First-principles data

At the DFT (r2SCAN) level, orthorhombic AlZn2Pd5 in Pbam, #55 shows a Pd–Al nearest-neighbor distance of 2.49 angstrom and a Pd–Zn nearest-neighbor distance of 2.60 angstrom.
At the DFT (r2SCAN) level, monoclinic Ag2RhBa6 in P21/c, #14 shows a Ba–Rh nearest-neighbor distance of 3.00 angstrom and a Ba–Ag nearest-neighbor distance of 3.42 angstrom.